Computed values

Within LDA, an atomically thin sheet of TiSnSe4 [P2/m] (2L) is found to have a D(E) averaged from about 0.2 eV below to about 0.2 eV above EF of 0.234 states/eV per atom.
Within AM05, the ordered W0.8Mo0.2(0001) surface [R-3m] (thickness t = 13.6 Å) is found to have a D(E) averaged from about 0.2 eV below to about 0.2 eV above EF of 0.561 states/eV per atom.